DFT results

[CCSD(T)//ωB97X-D3(BJ)] dissociative electron attachment to gas-phase NF2Br yielding NF2⁻ + Br (remark: not checked against measurements): 0 K thermochemical threshold energy = -0.07 eV
[CCSD(T)//ωB97X-D3(BJ)] gaseous Ru(allyl), name: (allyl)ruthenium (remark: not checked against measurements; a ground state's spin is unsure; lacks the spin-orbit correction; not a one-electron transition, so may not be a spectrum's first strong band): vertical detachment energy of the anion = 0.45 eV
[RPBE//rev-vdW-DF2] cleavage of adsorbed SiCl3F into adsorbed SiCl2F and one Cl adatom on the Si-terminated (021) face of TiSi2 in the C49 structure (lattice constants ordered a < c < b) (remark: not checked against measurements): reaction energy relative to isolated adsorbed species, without coadsorbate interactions = -0.66 eV
[PBE0-D3(BJ)] gaseous [Ga(OEt)]2: R(Ga-O), central atom-ligand = 2.013 Å, intrinsic atomic orbital (IAO) charge of the central Ga atom = 0.38 e, net atomic charge of the central gallium atom by Bader partitioning = 0.71 e, M···M distance (M = central atom) = 3.200 Å
[DFT-r2SCAN] a-In–Ga–Zn–O with cation ratio In:Ga:Zn = 2:1:2, O atom (bonded to 1 Ga and 2 Zn; to 1 In and 2 Zn without the defect; 2.68 Å from the defect) at interstitial H (charge -1; as a hydroxyl; nearest metals Ga at 2.5 Å, Ga at 2.6 Å, Zn at 2.7 Å, Zn at 2.7 Å and Zn at 3.0 Å) (remark: not checked against measurements; a learned potential made the glass; it may ionize in a larger cell; metals trap two of the electrons, and in HSE06 such forms are almost never as stable as charge +1; includes a lasting rearrangement of the glass; without the cell's charged background, about 0.2 eV higher per unit of positive charge; with the core hole its sign may differ): initial-state ΔBE(O 1s) vs. the O mean in the defect-free film = -0.52 eV, change in the atom's initial-state O 1s binding energy on introducing the defect = -0.41 eV
[RPBE] W substituting for Al at the Σ3 (111)[1-10] symmetric tilt grain boundary in RhAl with the CsCl structure, area per solute atom of 0.61 nm² (remark: not checked against measurements; the fracture surfaces are metastable): Rice-Wang ΔW_sep per solute, most favorable free-surface site on either side of the fracture (< 0 embrittling) = -1.22 eV
[DFT-PBEsol] perovskite BaTiO3, (111) film at -2% biaxial strain, space group R3m, pseudocubic axes a ≤ b ≤ c, single domain at 0 K and fixed strain (remark: the same calculation in r2SCAN+rVV10 missed its lab check; the cell is polar, so this may be a frozen ferroelectric's response): large-signal out-of-plane permittivity over ±1 MV/cm = 58.2, out-of-plane ΔP at 1 MV/cm (stiffer polarity) = 4.27 μC/cm², energy density ∫E dP on charging to 1 MV/cm in the stiffer of the two out-of-plane directions = 2.07 J/cm³
[B2GP-PLYP-D3(BJ)//ωB97X-D3(BJ)] gas-phase dissociation GaMe2Et → GaMe2 + C2H5 (remark: not checked against measurements): BDE(0 K) = 2.98 eV
[binary-encounter-Bethe (BEB) theory on Hartree-Fock orbitals with an ωB97M-V threshold] gaseous AlFI2, name: fluorodiiodoaluminium (remark: not checked against measurements): total electron-impact ionization cross section Q_ion(12 eV) = 0.881 Å², total electron-impact ionization cross section Q_ion(15 eV) = 3.26 Å², total electron-impact ionization cross section Q_ion(20 eV) = 6.59 Å², total electron-impact ionization cross section Q_ion(30 eV) = 10.5 Å², total electron-impact ionization cross section Q_ion(50 eV) = 12.9 Å², total electron-impact ionization cross section Q_ion(70 eV) = 12.9 Å²
[r²SCAN+rVV10] Al_5 supported on non-terminated Si(100) with a p(2×2) buckled-dimer structure, most stable isomer lying flat on the surface (remark: the flat form isn't level): shortest Al-Al distance in the cluster = 2.73 Å, d_min to surface Si = 2.48 Å, net Hirshfeld spin moment of the cluster = 0.7 μ_B, cluster–support adhesion energy, E_adh (gas-phase cluster fixed in the adsorbed geometry as reference, positive for binding) = 13.10 eV
[harmonic transition-state theory on RPBE//rev-vdW-DF2] the reaction CH2CCHC* → CH2C* + CHC* on Ir(111): base-10 logarithm of the forward reaction rate constant in s⁻¹ at 200 °C = -1.1, base-10 logarithm of the forward reaction rate constant in s⁻¹ at 300 °C = 1.5, base-10 logarithm of the forward reaction rate constant in s⁻¹ at 400 °C = 3.4, common logarithm of the rate constant of the back reaction in s⁻¹ per site, at 300 °C and unit coverages = 2.3
[DFT-PBEsol] hcp elemental ruthenium (space group P6_3/mmc, no. 194), Co_Ru–V_Ru, in the lowest-energy configuration along its migration path (remark: a rival form or path lies close; this method missed its lab check): trace of the relaxation volume tensor = -6.9 Å³
[DFT-PBEsol] antipolar orthorhombic (Pbca) Hf0.5Zr0.5O2 with Mg on 3.12% of the cation sites and compensating vacancies on 1.56% of the O sites, clamped to the polar phase's (001) plane at +2% biaxial strain, in its own lowest orientation, one quasi-random Zr16Hf15MgO63 cell (remark: not checked against measurements): short lattice constant of the pseudocubic cell = 4.933 Å, intermediate pseudo-cubic cell parameter = 5.134 Å, long-axis lattice parameter of the pseudocubic cell = 5.339 Å
[DFT-r2SCAN] copper (space group Fm-3m, no. 225), Zn_Cu-C_i pair, 108-site supercell, pair separation 4.02 Å, 1 common host neighbor, C coordinated by 6 Cu: shortest carbon-copper distance = 1.90 Å
[vdW-DF2] benzaldehyde adsorbed on bare Mo(110), adsorbed without dissociation, 0.89/nm² (remark: the same calculation in r2SCAN+rVV10 missed its lab check): electronic adsorption energy ΔE_ads, exothermic negative = -2.08 eV
[DFT-HSE06] 2 H added to a Ga vacancy near the interface of a-SiO2 deposited on a-InGaZnO4, distance from interface 1 into the amorphous InGaZnO4: 2.6 Å (remark: one site in one model; a metastable level; includes a wider rearrangement of the stack; this method missed its lab check): +3/+2 trap level above the valence band edge of amorphous InGaZnO4 = 1.39 eV
[PBEsol on r²SCAN+rVV10 geometries] SrTiO3 perovskite (2 Ta_Ti + 1 Sr vacancy per 4 f.u.), stress-free C2 cell, most stable ordering found, pseudocubic frame with a ≤ b ≤ c (remark: not checked against measurements; its symmetry isn't settled): average BEC of Ta along a = 8.36 e, ⟨Z*_bb⟩ of Ta = 8.30 e, average Born effective charge of Ta along the c axis = 8.35 e, average BEC of O along a = -3.25 e, ⟨Z*_bb⟩ of O = -3.23 e, average Born effective charge of O along the c axis = -3.25 e
[ωB97M-V//r²SCAN+rVV10] non-crystalline SiO2 with 4.1 surface OH per nm², reaction O-H* + SiMe3(NEt2) → O-SiMe3* + HNEt2 (first ligand exchange), 1.45 nm² surface cell (remark: r2SCAN+rVV10 missed its lab check on barriers; a higher saddle may lie on the way; one patch of a glass that a learned potential made; the reference surface relaxed to a lower form; the saddle covers only a later part of the step): activation barrier relative to the start of the reaction pathway = 0.54 eV, ΔE_TS with reactants at infinite separation as reference = -0.68 eV, ΔE‡_rev (adsorbed products) = 0.93 eV, overall energy barrier including desorption (largest rise from any state to a later one) = 0.62 eV
[RPBE at r²SCAN's lattice] 4H-SiC (space group P63mc), C on Si's site next to Ge on Si's site, 4H polytype, charge 0, Cs symmetry, local vibrational mode: the 3rd highest of 4, in a phonon gap (remark: its lab check passed, but had no case like this): harmonic vibrational wavenumber = 701 cm-1
[HSE06 on r²SCAN geometries] a-InZnO (In:Zn = 1:3), Zn atom (bonded to 4 O at 1.91 to 2.06 Å), defect-free quenched configuration #1 (remark: such values missed their lab check; a learned potential made the glass): zinc-67 quadrupolar coupling C_Q = -22.6 MHz
[ωB97X-D3(BJ)] gaseous CFCl2Br⁺, doublet, in loosely held pieces, cation of: bromodichlorofluoromethane: zero-point vibrational energy (ZPVE) = 0.297 eV, lowest harmonic vibrational wavenumber = 55 cm-1, maximum harmonic vibrational wavenumber = 1408 cm-1
[r²SCAN ΔSCF] low-density amorphous InGaZnO4 (5.53 g/cm³), hydroxyl's O at interstitial H (charge +1) (remark: a learned potential made the glass; without the cell's charged background, about 0.2 eV higher per unit of positive charge; some sites aren't minima in HSE06; some sites include a lasting rearrangement of the glass): site-averaged O 1s CLS (32 sites, site BE minus mean O BE in the defect-free film) = 1.58 eV, shift in O 1s core-electron binding energy (ΔCEBE) from the O average of the film without defects, minimum of 32 sites = 0.62 eV, ΔBE(O 1s) relative to the O mean in the defect-free film (max of 32 sites) = 2.58 eV, average O 1s binding energy of the 5 sites bonded to 1 Ga and 2 Zn minus the average for O in the defect-free film = 2.15 eV, mean O 1s binding energy of the 4 sites bound to 2 In minus that of all O atoms in the defect-free film = 1.26 eV, average O 1s binding energy of the 5 sites bonded to 2 In and 1 Zn minus the average for O in the defect-free film = 1.38 eV
[r²SCAN+rVV10 with HSE06 band edges] 2H-WS2 (space group P63/mmc), Sb on W's site, in the growth that favours it most, with chemical potentials relative to the elements of -0.79 eV for Sb and -2.74 eV for W (remark: the defect may not keep this charge in a larger cell; not checked against measurements): defect formation energy ΔH_D,q (q = -3, E_F = E_V) = 7.66 eV
[RPBE ΔSCF on r²SCAN+rVV10 geometries] gaseous tris(N,N'-diisopropylformamidinato)indium (In(iPr-fmd)3), N atom (bonded to 2 C and In; one of 6 alike), isolated molecule (remark: its lab check passed, but lacked some of these elements): nitrogen 1s ionisation energy referred to the vacuum level and calibrated against one measured line = 402.61 eV, ΔE_B(N 1s) relative to N bound to 3 H in NH3(g) = -2.91 eV
[B2GP-PLYP-D3(BJ)//ωB97X-D3(BJ)] gaseous MoFCl4⁻, triplet, anion of: tetrachlorofluoromolybdenum (remark: the singlet is spin-contaminated, so the true gap is probably about twice this): S–T gap E_singlet − E_triplet (without ZPVE) = 0.35 eV
[r²SCAN + transition-state theory with r²SCAN vibrations] Pd2Si (space group P-62m), interstitial Pd (remark: this method missed its lab check on diffusion in compounds; the vibrations may not be converged with the k-points; the crystal distorts easily, so it may depend on the cell; may be far off, as the crystal is nearly unstable; an unusually small prefactor, for which the harmonic approximation is untested): base-10 logarithm of the c-axis defect diffusivity in cm²/s at 300 °C = -14.0
[CCSD(T)//ωB97X-D3(BJ)] the gas-phase addition WOCl4 + BH3 → WH(BH2O)Cl4 (remark: not checked against measurements; its basis overbinds saddles with such heavy atoms, so the barrier is probably too low): enthalpy change at 298 K from the separated reactants to the singlet activated complex of step 1 of 2 = 9.4 kJ/mol
[B2GP-PLYP-D3(BJ)//ωB97X-D3(BJ)] gas-phase ion-pair formation e⁻ + MoMeF5 → MoF5⁻ + CH3⁺ + e⁻ (remark: not checked against measurements): 0 K thermochemical threshold energy = 7.58 eV
[LAK on r²SCAN+rVV10 geometries] P-substituted 2H-MoS2 (P63/mmc, 6.25% of the S sublattice, 2.3×10²¹ dopants/cm³), ordered uncharged dopants in a bulk layered crystal, r2SCAN+rVV10-optimized lattice of the undoped material, spin-orbit effects ignored (remark: not checked against measurements): E_VBM − E_F of the pure host at equal hole concentration with a homogeneous compensating background charge = 0.716 eV
[r²SCAN+rVV10] ferroelectric orthorhombic phase of ZrO2 with 12.5% Si on cation sites, the dopants filling neighbouring cation layers perpendicular to [100] one after another, unstrained Zr28Si4O64 supercell: density = 5.800 g/cm³, effective polar phonon frequency = 292 cm-1
[ωB97M-V//ωB97X-D3(BJ)] gas-phase ion-pair formation e⁻ + SnMe3Et → SnMe2Et⁺ + CH3⁻ + e⁻ (remark: not checked against measurements): 0 K thermochemical threshold energy = 9.17 eV
[scalar-relativistic LDA] an isolated pair of neutral H and Sn atoms, lowest electronic state found, head-on collision, by centre-of-mass energy (remark: not checked against measurements): distance of closest approach r_0 at E = 1000 eV = 0.2015 Å, distance of closest approach r_0 at E = 3000 eV = 0.1079 Å